- TlCu6S4 in I4/mmm: DFT (r2SCAN) interband contribution to ε2 at 3 eV 4.5, interband contribution to ε2 at 5 eV 7.1
- La₂HfZrPt₂ in Ibam: DFT (r2SCAN) R(450 nm) 49 %, R(550 nm) 50 %, R(633 nm) 53 %, R(650 nm) 53 %
- YIrC in P4₂/mmc: DFT (r2SCAN) nearest-neighbour Ir–C distance 1.91 Å, nearest-neighbour Y–C distance 2.56 Å
- UTiNb₂O₁₀ in Fddd: r2SCAN shifted to the HSE06 gap RI at 589 nm (along a) 2.15, refractive index for 589 nm light polarised parallel to the b-axis 2.17, refractive index for 589 nm light polarised parallel to the c-axis 2.16
- Nb₂MoB₂ in P4/mbm: DFT (r2SCAN) ⟨V_Bader⟩(Nb) 12.4 Å^3, ⟨V_Bader⟩(Mo) 15.2 Å^3, ⟨V_Bader⟩(B) 10.6 Å^3
- Hf₄InSnB₂ in P-6m2: DFT (r2SCAN) ⟨V_Bader⟩(Hf) 14.7 Å^3, ⟨V_Bader⟩(In) 29.8 Å^3, ⟨V_Bader⟩(Sn) 29.1 Å^3, ⟨V_Bader⟩(B) 16.4 Å^3
- Li2CrVS4 in C2/m: DFT (r2SCAN) hole mass along the b-axis 1.1 m0, hole effective mass at 26° from the normal to the bc plane 3.1 m0, hole mass mh at 19 degrees from [10−1] 24 m0
- NiPtBi6 in C2/m: r2SCAN+rVV10 mean net atomic charge of Ni from Bader analysis -0.24 e, mean net atomic charge of Pt from Bader analysis -0.86 e, mean net atomic charge of Bi from Bader analysis 0.18 e
- NaLi₃Pa₂S₆ in C2/m: DFT (r2SCAN) mean net atomic charge of Na from Bader analysis 0.85 e, mean net atomic charge of Li from Bader analysis 0.91 e, mean net atomic charge of Pa from Bader analysis 2.18 e, mean net atomic charge of S from Bader analysis -1.32 e
- TlInSiS₄ in Pnma: r2SCAN+rVV10 energy above the hull (EAH) 22 meV atom⁻¹, atomization energy per atom 3.89 eV per atom, density 4.27 g cm⁻³, ΔEf with SOC -0.701 eV per atom [experimental value: TlInSiS4 (orthorhombic): density = 4.37 g/cm³]
- Ta₆PtSb in Pm-3: DFT (r2SCAN) R(450 nm) 53 %, R(550 nm) 64 %, R(633 nm) 64 %, R(650 nm) 64 %
- CaPd₂Bi in Fm-3m: DFT (r2SCAN) unscreened free-carrier plasma energy ħω_p 5.13 eV, ħω of the lowest plasmon 12.13 eV, solar absorptance at zero transmittance 45 %, luminous transmittance T_lum for a 10 nm thin film 21 %, mean interband ε″ (800–2500 nm) 12
- C₄H₁₆Br₃CeO₄ in P-1: r2SCAN+rVV10 opposite-spin valence band edge below the VBM 2.03 eV, energy separation between the spin-up and spin-down conduction band minima 0.88 eV
- lead-tin yellow type I (Pb₂SnO₄) in P4₂/mbc: DFT (r2SCAN) computed bandgap energy 2.69 eV
- Nb₃Fe₈Pt in R3m: r2SCAN+SOC orbital moment of Pt for c-axis magnetisation 0.085 μ_B, μ_orb of Pt (spins ∥ a) 0.099 μ_B
- Cs2Pt(SeO3)2 in C2/m: DFT (r2SCAN) nearest-neighbour Se–O distance 1.65 Å, nearest-neighbour Pt–O distance 2.02 Å, nearest-neighbour Cs–O distance 2.92 Å